DFT results

At the r²SCAN+D3(BJ)-ATM level, the (110) surface of Mg2NbPd3 [P4/mmm] (8.2 Å film) shows a density of states within about 0.2 eV of the Fermi level of 0.538 states/eV per atom.

At the HSE06 level, the (111) surface of SrTl3 [Pm-3m] (11.3 Å film) (remark: doubtful: the cells may differ in a second way, such as a distortion that only some of them made, so their differences needn't come from the stated change) shows a density of states within about 0.2 eV of the Fermi level of 0.693 states/eV per atom.

At the r2SCAN level, a (110) slab of Cd1 Se2 Sn1 [P4/mmm] (5.8 Å film) shows a density of states within about 0.2 eV of the Fermi level of 0.212 states/eV per atom.

According to LDA, the (001) surface of LaAlGe2 [Cmcm] (11.8 Å film) has a density of states within about 0.2 eV of the Fermi level of 0.416 states/eV per atom.

According to r²SCAN+D3(BJ)-ATM, the (11-20) surface of MgZr3Rh4 [R-3m] (11.4 Å film) has a density of states within about 0.2 eV of the Fermi level of 0.495 states/eV per atom.

According to HSE06, a (001) slab of Ga1 Nb1 [I4₁/amd] (9.8 Å film) has a density of states within about 0.2 eV of the Fermi level of 0.236 states/eV per atom.

According to PBEsol, a (010) slab of Ag1 Au1 Sn2 [P2₁/m] (6.5 Å film) (remark: doubtful) has a density of states within about 0.2 eV of the Fermi level of 0.403 states/eV per atom.

According to PBEsol, a (112̄0) slab of ordered Sc₂In₀.₅Al₀.₅ [P6̄m2] (7.4 Å film) has a density of states within about 0.2 eV of the Fermi level of 1.393 states/eV per atom.

At the HSE06 level, Pd2 Zn2 Zr1 [P4/mbm] (remark: doubtful) shows a density of states within about 0.2 eV of the Fermi level of 0.495 states/eV per atom.

At the PBEsol level, a (100) slab of La1 Ni1 Rh1 Si2 [P4/nmm] (6.1 Å film) shows a density of states within about 0.2 eV of the Fermi level of 0.948 states/eV per atom.

According to rVV10, hexagonal UPt₃ has a density of states within about 0.2 eV of the Fermi level of 1.286 states/eV per atom, a spin polarisation near the Fermi level of 74.28 % and a largest spin moment on one atom of 1.540 μB. As measured, UPt3 (P63/mmc) has an ordered moment of 0.02 μB (single crystal, for U, approximate, neutron diffraction).

According to r²SCAN+SOC, a (110) slab of orthorhombic platinum silicide [Pnma] (7.6 Å film) has a density of states within about 0.2 eV of the Fermi level of 0.323 states/eV per atom.

According to N12, a (110) slab of As2 Rb3 [C2/c] (12.6 Å film) has a density of states within about 0.2 eV of the Fermi level of 0.946 states/eV per atom.

At the PBEsol level, a (101̄0) thin film of Ag1 Sc6 Zr2 (about 15 Å thick (on the ordered crystal's own axes), with Hf for the outermost Sc) shows a density of states within about 0.2 eV of the Fermi level of 1.548 states/eV per atom.

At the HSE06 level, the (001) surface of Ta2MoGe2Si4 [C2] (13.2 Å film) shows a density of states within about 0.2 eV of the Fermi level of 0.461 states/eV per atom.

According to r2SCAN, a (101) slab of Ga3 Zr5 [I4/mcm] (7.2 Å film) has a density of states within about 0.2 eV of the Fermi level of 1.220 states/eV per atom.

According to PBEsol, the (100) surface of TaAlB [Cmcm] (8.2 Å film) has a density of states within about 0.2 eV of the Fermi level of 0.669 states/eV per atom.

At the r²SCAN+SOC level, a (110) slab of Au2 Hf1 Zn1 [Fm3̄m] (4.6 Å film) (remark: doubtful) shows a density of states within about 0.2 eV of the Fermi level of 0.572 states/eV per atom.

At the HSE12s level, a (100) slab of Fe2 Mn1 Pt1 [I4/mmm] (5.4 Å film) (remark: not the ground state) shows a density of states within about 0.2 eV of the Fermi level of 0.344 states/eV per atom, a spin polarisation near the Fermi level of -20.77 % and a largest spin moment on one atom of 4.442 μB.

At the LDA level, the (100) surface of LaCoSi3 [I4mm] (8.3 Å film) shows a density of states within about 0.2 eV of the Fermi level of 0.531 states/eV per atom.

At the PBEsol level, LaAu [Pnma] shows a density of states within about 0.2 eV of the Fermi level of 0.809 states/eV per atom.

According to BEEF-vdW, a (100) slab of Ga3 La1 Pt1 [I4mm] (10.8 Å film) has a density of states within about 0.2 eV of the Fermi level of 0.606 states/eV per atom.

At the LDA level, the (110) surface of Mg4In2N [I41/amd] (6.2 Å film) shows a density of states within about 0.2 eV of the Fermi level of 0.424 states/eV per atom.

According to PBEsol, the (100) surface of MnCr2TaO8 [Cmmm] (9.5 Å film) (remark: not the ground state) has a density of states within about 0.2 eV of the Fermi level of 0.399 states/eV per atom, a spin polarisation near the Fermi level of 96.28 % and a largest spin moment on one atom of 3.288 μB.

According to r2SCAN, a (100) slab of Cu1 Hf1 Pd2 [I4/mmm] (3.9 Å film) (remark: doubtful) has a density of states within about 0.2 eV of the Fermi level of 0.937 states/eV per atom.

At the WC level, a (010) slab of Fe1 Pd1 Sb4 [P2₁/c] (12.7 Å film) (remark: doubtful: the cells may differ in a second way, such as a distortion that only some of them made, so their differences needn't come from the stated change) shows a density of states within about 0.2 eV of the Fermi level of 0.485 states/eV per atom.

According to PBEsol, a (0001) film of Cu3Si (about 8 Å thick, with Au for the outermost Cu) has a density of states within about 0.2 eV of the Fermi level of 0.332 states/eV per atom.

According to PBEsol, the (11-20) surface of InGa3N2Sb2 [R3m] (9.5 Å film) has a density of states within about 0.2 eV of the Fermi level of 0.076 states/eV per atom.

According to PBEsol, a (001) slab of Co1 Pd2 [C2/m] (11.9 Å film) has a density of states within about 0.2 eV of the Fermi level of 1.014 states/eV per atom, a spin polarisation near the Fermi level of -71.02 % and a largest spin moment on one atom of 2.065 μB.

At the rVV10 level, a 2D form of Pt1 Se6 V2 [C2/m] (1 layer) shows a density of states within about 0.2 eV of the Fermi level of 0.343 states/eV per atom, a spin polarisation near the Fermi level of 44.91 % and a largest spin moment on one atom of 1.158 μB.

At the PBEsol level, a (100) slab of As2 F2 O1 Sr2 Ti2 [I4/mmm] (4.0 Å film) shows a density of states within about 0.2 eV of the Fermi level of 0.490 states/eV per atom.

According to r2SCAN, the (11-20) surface of YNi4ZnSn2 [R-3m] (6.3 Å film) (remark: doubtful) has a density of states within about 0.2 eV of the Fermi level of 0.570 states/eV per atom.